First-principles data

DFT-HSE06 run on CsHgSb (C2/m) finished: calculated least direct gap = 0.85 eV, calculated band gap with spin-orbit coupling = 0.87 eV
DFT-r2SCAN run on B2Be2O5 (Imm2) finished: density = 3.13 g/cm³, energy above competing phases = 120 meV/atom, cohesive energy = 6.44 eV/atom